Crystal	Case	Theory	Remark	Result
InP (110) surface, bare before adsorption, with 16.3 × 10¹⁴ F atoms/cm² adsorbed	reaction 1/2 F2(g) → F(surface), in-plane supercell area: 1.47 nm2	RPBE//r2SCAN+rVV10	r2SCAN+rVV10 missed its lab check on metals; a rebuilt layer, which a real surface needn't reach	mean energy of reaction for building up this coverage from zero -3.04 eV; average ΔE of reaction over the coverage range from 12.2 per nm² to the present coverage -3.12 eV
AlN(10-10), with one NH2 on each top Al and one H on each top N, after replacing 1.1 NH2 per nm² by Cl	reaction NH2(surface) + HCl(g) → Cl(surface) + NH3(g), 0.93 nm² cell	RPBE//r2SCAN+rVV10	not checked against measurements	mean energy of reaction for building up this coverage from zero -0.99 eV
formerly bare MgO(100) after exchanging 2.8 O per nm² for F at 2 F per O	reaction O(surface) + F2(g) → 2 F(surface) + 1/2 O2(g), in-plane supercell area: 1.41 nm2	RPBE//r2SCAN+rVV10	not checked against measurements; a rebuilt layer, which a real surface needn't reach	mean energy of reaction for building up this coverage from zero -4.86 eV
Cu(111) slab, initially bare, with O surface coverage of 1.5 atoms per square nanometre	reaction O(g) → O(surface), in-plane supercell area: 0.66 nm2	RPBE//r2SCAN+rVV10	r2SCAN+rVV10 missed its lab check	mean energy of reaction for building up this coverage from zero -4.04 eV
reconstructed fluorinated β-Ga₂O₃(010) with terminal and bridging F after adsorption of 4.4 HF/nm²	reaction HF(g) → HF(surface, split or whole), in-plane supercell area: 1.37 nm2	RPBE//r2SCAN+rVV10	not checked against measurements; a rebuilt layer, which a real surface needn't reach	mean energy of reaction for building up this coverage from zero -0.55 eV; average ΔE of reaction over the coverage range from 2.9 per nm² to the present coverage -0.52 eV
Ir(111) slab, initially bare, with F surface coverage of 15.7 atoms per square nanometre	reaction 1/2 F2(g) → F(surface), in-plane supercell area: 0.76 nm2	r2SCAN+rVV10	this method missed its lab check	mean energy of reaction for building up this coverage from zero -2.62 eV; average ΔE of reaction over the coverage range from 11.8 per nm² to the present coverage -2.63 eV
initially clean amorphous InGaZnO₄ after adsorption of 7.7 HBr/nm²	reaction HBr(g) → HBr(surface, split or whole), in-plane supercell area: 1.16 nm2	rev-vdW-DF2//r2SCAN+rVV10	not checked against measurements; a rebuilt layer, which a real surface needn't reach; one patch of a glass that a learned potential made	mean energy of reaction for building up this coverage from zero -1.69 eV; average ΔE of reaction over the coverage range from 6.0 per nm² to the present coverage -1.08 eV
Al(100) slab, initially bare, with F surface coverage of 3.1 atoms per square nanometre	reaction F(g) → F(surface), in-plane supercell area: 1.27 nm2	r2SCAN+rVV10	this method missed its lab check; a rebuilt layer, which a real surface needn't reach	mean energy of reaction for building up this coverage from zero -5.51 eV
Ru(0001) slab, initially bare, with N surface coverage of 11.9 atoms per square nanometre	reaction 1/2 N2(g) → N(surface), in-plane supercell area: 0.76 nm2	rev-vdW-DF2//r2SCAN+rVV10	r2SCAN+rVV10 missed its lab check; a rebuilt layer, which a real surface needn't reach	mean energy of reaction for building up this coverage from zero -0.29 eV; average ΔE of reaction over the coverage range from 7.9 per nm² to the present coverage 0.48 eV
amorphous HfO2 with 6.7 OH per nm², after replacing 6.7 OH per nm² by Cl	reaction OH(surface) + HCl(g) → Cl(surface) + H2O(g), 1.20 nm² cell	RPBE//r2SCAN+rVV10	not checked against measurements; a rebuilt layer, which a real surface needn't reach; one patch of a glass that a learned potential made	mean energy of reaction for building up this coverage from zero -0.05 eV; average ΔE of reaction over the coverage range from 5.0 per nm² to the present coverage 0.50 eV
initially bare Ge(100), with buckled dimers (p(2×2)), after adsorbing 12.5 O per nm²	reaction H2O(g) → O(surface) + H2(g), 1.28 nm² cell	RPBE//r2SCAN+rVV10	r2SCAN+rVV10 missed its lab check on metals; a rebuilt layer, which a real surface needn't reach	mean energy of reaction for building up this coverage from zero 0.04 eV
hydroxylated bixbyite In2O3(111), with 3.4 bridging OH per nm², after replacing 0.6 OH per nm² by Br	reaction OH(surface) + HBr(g) → Br(surface) + H2O(g), 1.78 nm² cell	HSE06//r2SCAN+rVV10	not checked against measurements	mean energy of reaction for building up this coverage from zero -1.26 eV
RuAl (110) surface, bare before adsorption, with 16.0 × 10¹⁴ Cl atoms/cm² adsorbed	reaction Cl(g) → Cl(surface), in-plane supercell area: 1.00 nm2	rev-vdW-DF2//r2SCAN+rVV10	r2SCAN+rVV10 missed its lab check; a rebuilt layer, which a real surface needn't reach; r2SCAN+rVV10's magnetism here may be an artefact	mean energy of reaction for building up this coverage from zero -3.14 eV
initially clean wurtzite-structure ZnO(101̄0) after S-for-O substitution at 1.5 nm⁻²	reaction O(surface) + H2S(g) → S(surface) + H2O(g), in-plane supercell area: 1.34 nm2	rev-vdW-DF2//r2SCAN+rVV10	not checked against measurements	mean energy of reaction for building up this coverage from zero -1.15 eV; average ΔE of reaction over the coverage range from 0.7 per nm² to the present coverage -1.15 eV
originally adsorbate-free amorphous Al₂O₃ following oxygen-to-fluorine exchange (7.2 O removed per nm², 2 F added per O removed)	reaction O(surface) + 2 HF(g) → 2 F(surface) + H2O(g), in-plane supercell area: 1.11 nm2	r2SCAN+rVV10	not checked against measurements; a rebuilt layer, which a real surface needn't reach; one patch of a glass that a learned potential made; the slab may be too thin	mean energy of reaction for building up this coverage from zero -2.03 eV; average ΔE of reaction over the coverage range from 5.4 per nm² to the present coverage -1.72 eV
initially unmodified, bare monoclinic ZrO₂(1̄11) in which 6.8 O per square nanometre have each given way to 2 Br	reaction O(surface) + Br2(g) → 2 Br(surface) + 1/2 O2(g), in-plane supercell area: 1.33 nm2	RPBE//r2SCAN+rVV10	not checked against measurements; a rebuilt layer, which a real surface needn't reach	mean energy of reaction for building up this coverage from zero 1.30 eV
structurally rearranged fluorine-bearing amorphous SiO₂ with 1.4 oxygen atoms per square nanometer each replaced by 2 F	reaction O(surface) + F2(g) → 2 F(surface) + 1/2 O2(g), in-plane supercell area: 1.45 nm2	RPBE//r2SCAN+rVV10	not checked against measurements; one patch of a glass that a learned potential made	mean energy of reaction for building up this coverage from zero -4.16 eV
pristine GaN(101̄0) after adsorption of 3.0 HCl/nm²	reaction HCl(g) → HCl(surface, split or whole), in-plane supercell area: 0.99 nm2	RPBE//r2SCAN+rVV10	not checked against measurements	mean energy of reaction for building up this coverage from zero -2.54 eV; average ΔE of reaction over the coverage range from 2.0 per nm² to the present coverage -2.27 eV
initially clean TiN(100) with 11.2 nm⁻² N exchanged for O	reaction N(surface) + H2O(g) + 1/2 H2(g) → O(surface) + NH3(g), in-plane supercell area: 0.71 nm2	rev-vdW-DF2//r2SCAN+rVV10	not checked against measurements; the slab may be too thin	mean energy of reaction for building up this coverage from zero -0.15 eV; average ΔE of reaction over the coverage range from 8.4 per nm² to the present coverage 0.21 eV
restructured, hydroxylated h-La₂O₃(0001) surface bearing OH, after OH-to-Br exchange at 5.0 sites per nm²	reaction OH(surface) + HBr(g) → Br(surface) + H2O(g), in-plane supercell area: 1.20 nm2	RPBE//r2SCAN+rVV10	not checked against measurements; a rebuilt layer, which a real surface needn't reach	mean energy of reaction for building up this coverage from zero -0.68 eV; average ΔE of reaction over the coverage range from 2.5 per nm² to the present coverage -0.41 eV
initially bare W(110), after adsorbing 4.7 O per nm²	reaction 1/2 O2(g) → O(surface), 0.85 nm² cell	rev-vdW-DF2//r2SCAN+rVV10	r2SCAN+rVV10 missed its lab check	mean energy of reaction for building up this coverage from zero -4.35 eV; average ΔE of reaction over the coverage range from 3.5 per nm² to the present coverage -4.24 eV
F/diamond(100), coverage 4.0 F nm⁻², adsorbed on the clean 2×1 reconstruction with symmetric dimers	reaction F(g) → F(surface), in-plane supercell area: 1.01 nm2	RPBE//r2SCAN+rVV10	r2SCAN+rVV10 missed its lab check on metals; r2SCAN+rVV10's magnetism here may be an artefact	mean energy of reaction for building up this coverage from zero -4.47 eV
initially bare Si(100), with buckled dimers (p(2×2)), after adsorbing 16.9 F per nm²	reaction HF(g) → F(surface) + 1/2 H2(g), 1.18 nm² cell	RPBE//r2SCAN+rVV10	r2SCAN+rVV10 missed its lab check on metals; a rebuilt layer, which a real surface needn't reach	mean energy of reaction for building up this coverage from zero -1.23 eV
initially bare rutile TiO2(110), after adsorbing 1.7 HCl per nm²	reaction HCl(g) → HCl(surface, split or whole), 1.15 nm² cell	HSE06//r2SCAN+rVV10	not checked against measurements; sensitive to the slab's thickness	mean energy of reaction for building up this coverage from zero -1.18 eV; average ΔE of reaction over the coverage range from 0.9 per nm² to the present coverage -1.13 eV
initially bare β-Si3N4(10-10), after replacing 3.0 N per nm² by 3 F each	reaction N(surface) + 3/2 F2(g) → 3 F(surface) + 1/2 N2(g), 1.32 nm² cell	RPBE//r2SCAN+rVV10	not checked against measurements; a rebuilt layer, which a real surface needn't reach	mean energy of reaction for building up this coverage from zero -12.80 eV
Si₀.₅Ge₀.₅(100) with 0.8 O atoms per nm² adsorbed onto its 2×1 phase of doubly H-occupied dimers (one H on each atom)	reaction O(g) → O(surface), in-plane supercell area: 1.23 nm2	RPBE//r2SCAN+rVV10	r2SCAN+rVV10 missed its lab check on metals; a rebuilt layer, which a real surface needn't reach; one random arrangement of the alloy	mean energy of reaction for building up this coverage from zero -5.87 eV
Mo(110) slab, initially bare, with F surface coverage of 10.7 atoms per square nanometre	reaction 1/2 F2(g) → F(surface), in-plane supercell area: 0.84 nm2	rev-vdW-DF2//r2SCAN+rVV10	r2SCAN+rVV10 missed its lab check	mean energy of reaction for building up this coverage from zero -4.02 eV; average ΔE of reaction over the coverage range from 7.2 per nm² to the present coverage -3.88 eV
NiAl (110) surface, bare before adsorption, with 8.7 × 10¹⁴ S atoms/cm² adsorbed	reaction S(g) → S(surface), in-plane supercell area: 0.92 nm2	RPBE//r2SCAN+rVV10	r2SCAN+rVV10 missed its lab check; a rebuilt layer, which a real surface needn't reach	mean energy of reaction for building up this coverage from zero -3.96 eV
Ag(111) slab, initially bare, with Cl surface coverage of 10.4 atoms per square nanometre	reaction Cl(g) → Cl(surface), in-plane supercell area: 0.86 nm2	r2SCAN+rVV10	this method missed its lab check; a rebuilt layer, which a real surface needn't reach	mean energy of reaction for building up this coverage from zero -2.91 eV
Pt(110) slab, initially bare, with Cl surface coverage of 2.3 atoms per square nanometre	reaction 1/2 Cl2(g) → Cl(surface), in-plane supercell area: 0.87 nm2	rev-vdW-DF2//r2SCAN+rVV10	r2SCAN+rVV10 missed its lab check; its electronic state is in doubt; r2SCAN+rVV10's magnetism here may be an artefact	mean energy of reaction for building up this coverage from zero -2.01 eV; average ΔE of reaction over the coverage range from 1.1 per nm² to the present coverage -2.03 eV